Computed values

compound & space group & theory & real part of the dielectric function at 633 nm & imaginary dielectric function ε_2(633 nm) \\
\hline
Ca3Ni3Al & Cmcm, #63 & r2SCAN & -4.5 & 13 \\